r2SCAN run on hexagonal Ti₂Cd in P6₃/mmc, No. 194 finished: stiffness matrix element C13 = 40.57 GPa, stiffness matrix element C33 = 222.4 GPa, stiffness matrix element C44 = 39.62 GPa, largest local magnetic moment (spin contribution) = 1.245 Bohr magnetons, polycrystalline Poisson's ratio ν (Hill average) = 0.286, polycrystalline longitudinal sound velocity = 5.276 km s⁻¹
rVV10 run on tetragonal FePdSb in P4/nmm, No. 129 finished: stiffness matrix element C13 = 70.90 GPa, stiffness matrix element C33 = 159.4 GPa, stiffness matrix element C44 = 15.57 GPa, largest local magnetic moment (spin contribution) = 2.563 Bohr magnetons, polycrystalline Poisson's ratio ν (Hill average) = 0.388, polycrystalline longitudinal sound velocity = 3.893 km s⁻¹
r2SCAN run on trigonal PtCoNi in P3m1, No. 156 finished: stiffness matrix element C13 = 142.1 GPa, stiffness matrix element C33 = 340.2 GPa, stiffness matrix element C44 = 38.60 GPa, largest local magnetic moment (spin contribution) = 2.109 Bohr magnetons, polycrystalline Poisson's ratio ν (Hill average) = 0.360, polycrystalline longitudinal sound velocity = 4.847 km s⁻¹
r2SCAN run on tetragonal LuAgOSe in P4/nmm, No. 129 finished: stiffness matrix element C13 = 51.82 GPa, stiffness matrix element C33 = 118.5 GPa, stiffness matrix element C44 = 28.67 GPa, polycrystalline Poisson's ratio ν (Hill average) = 0.303, polycrystalline longitudinal sound velocity = 4.053 km s⁻¹, isotropic aggregate V_S = 2.155 km s⁻¹
r2SCAN run on tetragonal ordered Cd₀.₅Hg₀.₅Te in P4/mmm, No. 123 finished: stiffness matrix element C13 = 33.67 GPa, stiffness matrix element C33 = 96.27 GPa, stiffness matrix element C44 = 17.80 GPa, polycrystalline Poisson's ratio ν (Hill average) = 0.320, polycrystalline longitudinal sound velocity = 3.152 km s⁻¹, isotropic aggregate V_S = 1.623 km s⁻¹
PBEsol run on tetragonal Ba₅Sb₂OSe in P4/mmm, No. 123 finished: stiffness matrix element C13 = 20.67 GPa, stiffness matrix element C33 = 71.17 GPa, stiffness matrix element C44 = 17.12 GPa, polycrystalline Poisson's ratio ν (Hill average) = 0.262, polycrystalline longitudinal sound velocity = 3.546 km s⁻¹, isotropic aggregate V_S = 2.014 km s⁻¹
r2SCAN run on tetragonal BeCo₂Si in P4/mmm, No. 123 finished: stiffness matrix element C13 = 154.3 GPa, stiffness matrix element C33 = 409.8 GPa, stiffness matrix element C44 = 164.8 GPa, polycrystalline Poisson's ratio ν (Hill average) = 0.257, polycrystalline longitudinal sound velocity = 7.857 km s⁻¹, isotropic aggregate V_S = 4.493 km s⁻¹
LDA run on TiMnPd6 in P4/mmm finished: stiffness matrix element C13 = 179.2 GPa, stiffness matrix element C33 = 283.1 GPa, stiffness matrix element C44 = 122.5 GPa, largest local magnetic moment (spin contribution) = 3.787 Bohr magnetons, magnetocrystalline anisotropy energy (MAE, easy axis positive) = -0.014 meV/atom, K_MCA (> 0 for an easy axis) = -0.164 MJ/m³